{"compound": "ordered CuGaTe0.5S1.5", "space_group": "C2, No. 5", "system": "temperature: 300, mass of: Ga, mass: 27.0", "method": "Boltzmann equation in r2SCAN, with Ga's mass set to 27", "orientation-averaged phonon thermal conductivity at room temperature from the Boltzmann transport equation using r²SCAN and a modified mass for one element [W/mK]": 6.70, "phonon thermal conductivity κph in the highest-κ direction at room temperature, from the Boltzmann equation with r2SCAN and a modified mass for one element [W/mK]": 7.49, "lattice thermal conductivity along the least conductive direction at room temperature (BTE, r2SCAN, one element's atomic mass modified) [W/mK]": 5.64, "lattice thermal conductivity anisotropy κ_max/κ_min at room temperature with one element's mass changed (BTE, r2SCAN)": 1.33, "mean phonon thermal conductivity of the isotopically pure crystal at room temperature from the Boltzmann transport equation in r2SCAN, with the mass of one element altered [W/mK]": 6.76, "mean relative phonon linewidth at room temperature (BTE, r2SCAN, one element's mass changed) [%]": 2.96}
{"compound": "Cu2CdSiTe3S", "space_group": "Cm", "system": "temperature: 300, mass of: Te, mass: 79.0", "method": "Boltzmann equation in r2SCAN, with Te's mass set to 79", "orientation-averaged phonon thermal conductivity at room temperature from the Boltzmann transport equation using r²SCAN and a modified mass for one element [W/mK]": 3.59, "phonon thermal conductivity κph in the highest-κ direction at room temperature, from the Boltzmann equation with r2SCAN and a modified mass for one element [W/mK]": 4.01, "lattice thermal conductivity along the least conductive direction at room temperature (BTE, r2SCAN, one element's atomic mass modified) [W/mK]": 3.14, "lattice thermal conductivity anisotropy κ_max/κ_min at room temperature with one element's mass changed (BTE, r2SCAN)": 1.28, "mean phonon thermal conductivity of the isotopically pure crystal at room temperature from the Boltzmann transport equation in r2SCAN, with the mass of one element altered [W/mK]": 3.62, "mean relative phonon linewidth at room temperature (BTE, r2SCAN, one element's mass changed) [%]": 2.75}
{"compound": "magnesium tantalum vanadium oxide MgTa4VO12", "space_group": "P1, No. 1", "system": "temperature: 300", "method": "HSE06", "τ_4ph⁻¹/τ_tot⁻¹ for heat-carrying phonons at room temperature (HSE06, Boltzmann equation) [%]": 4.9, "cutoff MFP giving half of the total lattice thermal conductivity at room temperature by the BTE with the HSE06 hybrid functional [nm]": 44.2}
{"compound": "Cu2ZnSnTe2S2", "space_group": "C2", "method": "r2SCAN+rVV10", "cell volume per atom [Å³ per atom]": 24}
{"compound": "CuGa3As2Te2", "space_group": "P-4m2, No. 115", "method": "r2SCAN+rVV10", "elastic shear modulus [GPa]": 36, "Young's modulus E [GPa]": 91}
{"compound": "Al2SiTe", "space_group": "C2/m", "method": "r2SCAN+rVV10", "density [g/cm3]": 3.37, "energy relative to competing phases [meV atom⁻¹]": 41, "cohesive energy (E_coh) [eV atom⁻¹]": 3.88}
{"compound": "lithium manganese tin selenide Li2MnSnSe4", "space_group": "I-4, No. 82", "method": "r2SCAN, for one domain at 0 K", "magnitude of d33 along [001] [pC/N]": 0.0}
{"compound": "Sr3GeO5", "space_group": "P4/ncc", "method": "r2SCAN with independent particles and HSE06's gap, where absorption reaches 1 per μm", "optical absorption edge taken at α = 1 μm⁻¹ [eV]": 4.71}
{"compound": "Pt-Mn-Al compound Pt2MnAl", "space_group": "I4/mmm, No. 139", "method": "r²SCAN", "magnetization M [μB/atom]": 0.0}
{"compound": "pseudobrookite-type Al2TiO5", "method": "Boltzmann equation in r2SCAN", "ratio of coherence conductivity κc to total lattice thermal conductivity κL at room temperature (BTE with the r2SCAN functional) [%]": 6.80, "ratio of largest to smallest principal lattice thermal conductivity at room temperature from the phonon Boltzmann equation at the r²SCAN level": 1.17, "lowest directional κL at room temperature (r2SCAN, phonon BTE) [W/mK]": 11.27, "mean ratio of phonon line width to phonon frequency at room temperature (DFT-BTE, r2SCAN) [%]": 2.40, "κl,avg (300 K, phonon BTE, r2SCAN) [W/mK]": 12.29, "mean phonon thermal conductivity κph at room temperature and 20 nm grain size calculated with the r2SCAN functional [W/mK]": 4.68, "observed": "thermal conductivity 2 W/(m K) (tialite, ceramic, sintered at 1500 C, density only 2.9-3.0 g/cm3)"}
{"compound": "silver mercury indium telluride AgHg2InTe4", "space_group": "I-42m, No. 121", "method": "self-consistent phonons (a learned potential corrected by r2SCAN+rVV10, on DFT's structure as the potential relaxed it when warm)", "volume at room temperature from SCPH with an r2SCAN-corrected machine-learned potential [Å³ per atom]": 34.25, "SCPH anharmonicity parameter σ at room temperature with an interatomic potential corrected to the r2SCAN+rVV10 level": 0.35}
{"compound": "rhombohedral BiFeO3", "method": "r2SCAN+U", "magnetization M [μB/atom]": 0.0, "observed": "BiFeO3 (perovskite): saturation moment per atom 0.01 μB (in a saturating field, 5 K, weak ferromagnetism of canted antiferromagnet, epitaxial film, SQUID magnetometry)"}
{"compound": "Rb2CdSnS4", "space_group": "I-42m", "system": "gap: own, wavelength: 589, thickness: 500", "method": "r2SCAN with independent particles and HSEsol's gap, where absorption reaches 1 per μm", "optical absorption edge taken at α = 1 μm⁻¹ [eV]": 3.28}
{"compound": "LaIrGeSi2", "space_group": "I4mm, No. 107", "method": "the bands' velocities (r2SCAN, with PBEsol's spin-orbit correction)", "ħω_p (r²SCAN) [eV]": 3.52}
{"compound": "ilmenite-type ZnSnO3", "space_group": "R-3", "method": "HSE06", "lattice thermal conductivity (LTC) along the highest-LTC direction, HSE06-BTE, 300 K [W/mK]": 6.88}
{"compound": "Dy-Ni-Hg compound Dy4Ni2Hg5", "space_group": "P2/m, No. 10", "method": "r2SCAN+rVV10, with independent particles", "thin-film extinction coefficient (k) at λ = 365 nm": 2.22, "film n at 365 nm": 2.09}
{"compound": "Ag2SbSe3", "space_group": "C2/m", "method": "r2SCAN+rVV10", "calculated direct gap Eg^dir [eV]": 0.49}
{"compound": "Sb4AsTe7", "space_group": "P-3m1, No. 164", "method": "r2SCAN, from the Fermi surface", "directionally averaged Drude plasma energy [eV]": 2.51}
{"compound": "skutterudite CoSb3", "method": "r2SCAN+rVV10", "elastic shear modulus [GPa]": 67, "Young's modulus E [GPa]": 164, "observed": "shear modulus 57 GPa (skutterudite, 298 K, 95% dense), Young's modulus 136 GPa (skutterudite, 298 K, 99% dense)"}
{"compound": "copper mercury aluminum sulfide CuHg2AlS4", "space_group": "I-4, No. 82", "method": "B3LYP", "calculated direct gap Eg^dir [eV]": 1.49, "calculated SOC-corrected band gap [eV]": 1.47, "density [g/cm3]": 5.58, "energy relative to competing phases [meV atom⁻¹]": 25}
{"compound": "tin oxide SnO2", "space_group": "P-3m1, No. 164", "method": "r2SCAN+rVV10, without spin-orbit coupling, over all directions", "me* [m_e]": 0.30, "observed": "SnO2 (P42/mnm): electron mass 0.3 m_e (density-of-states)"}
{"compound": "Nd6C3F2", "space_group": "C2/m, No. 12", "method": "HSE06", "density [g/cm3]": 6.93, "energy relative to competing phases [meV atom⁻¹]": 15}
{"compound": "bismuth aluminum oxide Bi3Al5O12", "space_group": "Ia-3d, No. 230", "system": "temperature: 300, mass of: Bi, mass: 138.9", "method": "Boltzmann equation in r2SCAN, with Bi's mass set to 138.9", "orientation-averaged phonon thermal conductivity at room temperature from the Boltzmann transport equation using r²SCAN and a modified mass for one element [W/mK]": 2.46, "phonon thermal conductivity κph in the highest-κ direction at room temperature, from the Boltzmann equation with r2SCAN and a modified mass for one element [W/mK]": 2.46, "lattice thermal conductivity along the least conductive direction at room temperature (BTE, r2SCAN, one element's atomic mass modified) [W/mK]": 2.46, "lattice thermal conductivity anisotropy κ_max/κ_min at room temperature with one element's mass changed (BTE, r2SCAN)": 1.00, "mean phonon thermal conductivity of the isotopically pure crystal at room temperature from the Boltzmann transport equation in r2SCAN, with the mass of one element altered [W/mK]": 2.47, "mean relative phonon linewidth at room temperature (BTE, r2SCAN, one element's mass changed) [%]": 3.45}
{"compound": "Y-Ir-Ga compound Y3IrGa3", "space_group": "Cmcm, No. 63", "method": "r²SCAN", "density [g/cm3]": 7.43, "energy relative to competing phases [meV atom⁻¹]": 57, "cohesive energy (E_coh) [eV atom⁻¹]": 4.79, "DOS at EF [per eV per atom]": 0.61}
{"compound": "scandium nickel telluride Sc7Ni2Te2", "space_group": "Imm2, No. 44", "method": "r²SCAN", "elastic shear modulus [GPa]": 39, "Young's modulus E [GPa]": 101}
{"compound": "Ca-Au-Bi compound CaAu6Bi2", "space_group": "P3m1, No. 156", "method": "r2SCAN+rVV10", "elastic shear modulus [GPa]": 26, "Young's modulus E [GPa]": 73}
{"compound": "stannite Cu2ZnSiTe4", "space_group": "I-42m", "method": "r2SCAN+rVV10", "lattice thermal conductivity along the a axis at room temperature from the Boltzmann transport equation with r2SCAN [W/mK]": 9.93, "κph(300 K) parallel to b from the Peierls–Boltzmann equation at the r²SCAN level [W/mK]": 9.93, "κL,c(300 K) from DFT (r2SCAN) + phonon BTE [W/mK]": 8.02, "κ-weighted median phonon MFP (r2SCAN, BTE, 300 K) [nm]": 150.0, "lattice contribution to the thermal conductivity at room temperature (directional average, single isotope per element, r2SCAN + BTE) [W/mK]": 9.53, "four-phonon contribution to the total scattering rate of heat-carrying phonons at room temperature (BTE, r2SCAN) [%]": 17.0}
{"compound": "copper magnesium vanadium oxide CuMg2V2O8", "space_group": "P21/c, No. 14", "method": "r2SCAN+U", "remark": "without LO-TO splitting", "highest-frequency Γ mode without LO–TO splitting [cm⁻¹]": 933}
{"compound": "Ca-Au-Bi compound CaAu8Bi3", "space_group": "R3m, No. 160", "method": "r2SCAN+rVV10, for the best-conducting or the mean polarisation", "remark": "above a zero of ε1 at 0.23 eV that is too damped to count", "lowest plasmon energy for the electric field along the most conductive direction or averaged over directions [eV]": 11.42}
{"compound": "Sr-Mg-Al compound SrMg5Al2", "space_group": "Immm, No. 71", "system": "(1 1 0)-oriented surface", "method": "r²SCAN", "electron work function [eV]": 3.0}
{"compound": "scandium hafnium titanium antimonide ScHfTi2Sb2", "space_group": "I4mm, No. 107", "method": "r²SCAN", "bulk elastic modulus [GPa]": 108}
{"compound": "titanium oxide Ti5O2", "space_group": "C2/m, No. 12", "method": "r²SCAN", "enthalpy of formation [eV atom⁻¹]": -1.7}